Calculated properties

| crystal | space group | method | result |
|---|---|---|---|
| rhombohedral La6MoO12 | R-3 | r2SCAN | lattice thermal conductivity along a at 300 K by the Boltzmann equation in r2SCAN 2.81 W/(m K); lattice thermal conductivity along b at 300 K by the Boltzmann equation in r2SCAN 2.81 W/(m K); lattice thermal conductivity along c at 300 K by the Boltzmann equation in r2SCAN 3.69 W/(m K); free path beyond which half of the heat is carried at 300 K by the Boltzmann equation in r2SCAN 42.4 nm; mean lattice thermal conductivity with one isotope of each element at 300 K by the Boltzmann equation in r2SCAN 3.11 W/(m K); share of the heat-carrying phonons' scattering that is by four-phonon collisions at 300 K by the Boltzmann equation in r2SCAN 5.5 % |
| cubic Cu4Zn3Sn | Im-3m | r2SCAN | formation energy 0.03 eV per atom |
| Zn2AsBr | I-42d | HSE06+D3 | net magnetic moment 0.00 μB per atom |
| Cd2TeO5 | Cmcm | r2SCAN | density 6.19 g/cm³; energy above competing phases 51 meV/atom; cohesive energy 3.54 eV/atom |